Simulation summary

## InGaZnO₄ in a low-density amorphous state at 4.75 g/cm³, Zn atom (bonded to 4 O; 2.40 Å from the defect) at interstitial H (charge -1; as a hydroxyl; nearest metals Zn at 2.4 Å, Zn at 2.4 Å, Zn at 2.5 Å, Zn at 2.5 Å and Ga at 2.6 Å)
r2SCAN results
remark: such values missed their lab check; a learned potential made the glass; it may ionize in a larger cell; metals trap two of the electrons, and in HSE06 such forms are almost never as stable as charge +1
⁶⁷Zn NMR quadrupolar coupling parameter C_Q: 38.6 MHz
electric-field-gradient (EFG) asymmetry η: 0.87